{"compound": "non-crystalline Ga-Zn oxide of metal composition Ga:Zn = 5:1", "system": "Ga atom (neighbours O at 1.87, 1.93, 1.97 and 2.01 Å; nearest metal Ga at 2.96 Å; 1.94 Å from the defect) with the most spin in its sphere at an O vacancy (charge +1; the missing O was bonded to 3 Ga; nearest metals Ga at 1.9 Å, Ga at 2.1 Å, Ga at 2.2 Å, Zn at 2.9 Å and Ga at 3.0 Å)", "method": "HSE06 on r2SCAN geometries", "remark": "not checked against measurements; a learned potential made the glass; it may ionize in a larger cell; this method's Ga and In couplings were 30 to 70% too small in two measured radicals; the isotropic part lacks core polarization; this form is never the stable one in HSE06", "a_iso for ⁶⁹Ga [MHz]": 1896, "⁶⁹Ga hyperfine tensor principal component with the smallest absolute value [MHz]": 1858, "⁶⁹Ga HFC tensor principal value of intermediate magnitude [MHz]": 1859, "largest-magnitude principal value of the ⁶⁹Ga hyperfine tensor [MHz]": 1971}
{"compound": "Ru2Al3", "space_group": "I4/mmm, no. 139", "system": "Cl dopant on an Al site, Wyckoff position 2a of Al", "method": "r²SCAN", "remark": "not checked against measurements", "ΔEf relative to the most stable Cl site (Ru-rich limit set by E_f = 0 for a native defect) [eV]": 1.78, "ΔEf relative to the most stable Cl site (Al-rich limit set by E_f = 0 for a native defect) [eV]": 2.12, "E_f − E_f,min for Cl sites at mid-range chemical potentials [eV]": 1.78}
{"compound": "rhombohedral BaTiO3", "system": "C dopant on an O site", "method": "DD-RSH-CAM", "(+/0) thermodynamic transition level above the valence band edge [eV]": 3.46, "(+/0) thermodynamic transition level below the conduction band edge [eV]": 1.85, "(0/2-) thermodynamic transition level above the valence band edge [eV]": 3.51, "(0/2-) thermodynamic transition level below the conduction band edge [eV]": 1.79}
{"compound": "OH-terminated amorphous InGaZnO4 (6.9 OH nm⁻²)", "system": "Si atom (in Cl4Si2; bonded to Cl and Si, and to 2 O of the surface) of the adsorbed product of the step O-H* + O-Si(SiCl3)Cl2* → (O)2Si(SiCl3)Cl* + HCl (earlier: Si2Cl6 binds at O-H and loses Cl as HCl; SiCl3 = trichlorosilyl), adsorbed at an areal density of 0.86/nm²", "method": "HSE06 ΔSCF on r2SCAN+rVV10 geometries", "remark": "not checked against measurements; one small patch, and a learned potential made the glass; the surface is metastable, as it has a lower form; the product may have lower forms", "Si 2p3/2 BE shift (reference: Si attached to Si and 3 Cl in Si2Cl6 vapor) [eV]": -2.48}
{"compound": "the gas-phase reaction Ga(OtBu) → Ga(OH) + Me2C=CH2", "method": "transition-state theory on r2SCAN-D4//PBE0-D3(BJ)", "remark": "not checked against measurements", "log10(k∞/s⁻¹) at 200 °C": -12.5, "log10(k∞/s⁻¹) at 300 °C": -7.9, "log10(k∞/s⁻¹) at 400 °C": -4.7}
{"compound": "amorphous In-Ga-Zn-O (In:Ga:Zn = 1:3:2)", "system": "Ga atom (bonded to 4 O; 3.46 Å from the defect) at an O vacancy (charge 0; the missing O was bonded to 3 Ga; nearest metals Ga at 1.4 Å, Ga at 1.7 Å, Ga at 2.1 Å, Ga at 3.5 Å and Ga at 3.5 Å)", "method": "r²SCAN", "remark": "not checked against measurements; a learned potential made the glass; with the core hole its sign may differ", "Ga 1s binding energy shift in the initial-state approximation, relative to the Ga mean in the pristine film [eV]": -0.38, "ΔEB(Ga 1s, initial state) with respect to the same site in the defect-free cell [eV]": -0.01}
{"compound": "Mo at the symmetric [1-100] tilt grain boundary with (11-22) boundary plane in hcp Ru", "system": "substitutional at the most open Ru site, one solute per 0.95 nm²", "method": "r²SCAN", "remark": "this method missed its lab check", "E_seg vs. substitutional solute in bulk Ru (E_seg < 0: segregation favored) [eV]": -0.15}
{"compound": "the gas-phase dissociative ionization e⁻ + PO2H → P(O)H⁺ + O + 2 e⁻", "method": "PBE0-D3(BJ)//ωB97X-D3(BJ)", "remark": "not checked against measurements", "thermodynamic threshold (T = 0 K) [eV]": 15.98}
{"compound": "(-111) surface of hydroxylated monoclinic ZrO2, 4.5 bridging OH groups per nm², following adsorption of 0.8 HF per nm²", "system": "1.33 nm² surface cell", "method": "HSE06//r2SCAN+rVV10", "remark": "a rebuilt layer, which a real surface needn't reach", "Ev of the slab relative to E_vac [eV]": -7.30, "conduction band minimum of the slab relative to vacuum [eV]": -1.82}
{"compound": "Mo vacancy near the interface of h-BN on monolayer MoS2", "system": "3.1 Å into the monolayer MoS2 from interface 2, at a site bonded to 6 S, Fermi level at the VBM of monolayer MoS2, against bcc Mo", "method": "r2SCAN+rVV10", "remark": "one site in one model; not converged with the cell's size; a broken-symmetry spin state; not checked against measurements", "formation energy of the defect with charge q = +2 [eV]": 7.68, "formation energy of the defect with charge q = 0 [eV]": 7.53}
{"compound": "non-crystalline In-Zn oxide of metal composition In:Zn = 1:2", "system": "Zn atom (bonded to 4 O at 1.94 to 2.03 Å) (the higher in coupling of 2 such), defect-free, melt-quenched sample 2", "method": "r²SCAN", "remark": "such values missed their lab check; a learned potential made the glass", "⁶⁷Zn C_Q [MHz]": 11.8, "ηQ": 0.61}
{"compound": "interstitial Ca in amorphous AlN", "system": "q = +2, cell-to-cell mean", "method": "r²SCAN", "remark": "a learned potential made the glass", "Bader net charge qB of Ca at the initial site of the migration path [e]": 1.48, "total magnetization at the starting point of the migration path [μB]": 0, "shortest interatomic distance to Ca in the initial state of migration [Å]": 2.34, "initial-state strain energy of the glass matrix for migration [eV]": 2.54}
{"compound": "the gas-phase dissociative ionization e⁻ + AlCl3(SMe2) → AlCl2(SMe2)⁺ + Cl + 2 e⁻", "method": "CCSD(T)//ωB97X-D3(BJ)", "remark": "not checked against measurements", "thermodynamic threshold (T = 0 K) [eV]": 11.25}
{"compound": "4H-SiC", "system": "Ni dopant on a Si site, hexagonal Si site, spin moment 2 μB in charge state 0 and 3 μB in charge state -1", "method": "r²SCAN", "remark": "such energies were too low in their lab check", "vertical emission energy for radiative electron capture at charge state 0 [eV]": 1.58, "vertical excitation energy from the defect level to the CBM, initial charge state -1 [eV]": 2.08, "vertical emission energy for radiative capture of a hole by the defect in charge state -1 [eV]": 0.52, "vertical photoionisation energy for hole release from charge state 0 [eV]": 1.03}
{"compound": "zinc-blende Si0.5Ge0.5", "system": "vacancy–Ga complex (V_Si–Ga_Si), ordered compound, not a random alloy, M_tot(q = 0) = 1 μB, M_tot(q = -1) = 0 μB", "method": "r²SCAN", "remark": "the same atoms are lower as another defect; the spin is unsure; may be a broken-symmetry spin state; such values missed their lab check", "relaxation energy in charge state 0, from the equilibrium geometry of charge state -1 [eV]": 0.03, "electron–phonon coupling strength (Huang–Rhys factor) in charge state 0, from the geometry of charge state -1": 3.0, "ħΩ (charge 0, 0/-1 configuration coordinate) [meV]": 10, "relaxation energy in charge state -1, from the equilibrium geometry of charge state 0 [eV]": 0.03, "electron–phonon coupling strength (Huang–Rhys factor) in charge state -1, from the geometry of charge state 0": 3.4, "ħΩ (charge -1, 0/-1 configuration coordinate) [meV]": 10}
{"compound": "free pair of neutral selenium and tantalum atoms", "system": "lowest electronic state found, head-on collision, vs. center-of-mass energy", "method": "scalar-relativistic MP2", "remark": "not checked against measurements; lacks spin-orbit coupling, which matters here", "minimum approach distance at an energy of 1 eV [Å]": 1.742, "minimum approach distance at an energy of 3 eV [Å]": 1.694, "minimum approach distance at an energy of 10 eV [Å]": 1.580, "minimum approach distance at an energy of 30 eV [Å]": 1.401, "minimum approach distance at an energy of 100 eV [Å]": 1.143, "minimum approach distance at an energy of 300 eV [Å]": 0.903}